Simulation summary

## Ge3SSeTe4 in P3m1
BEEF-vdW results
remark: doubtful: it relaxed to a cell whose proportions differ from the given one's by over 8%
density of states within about 0.2 eV of the Fermi level: 0.607 states/eV per atom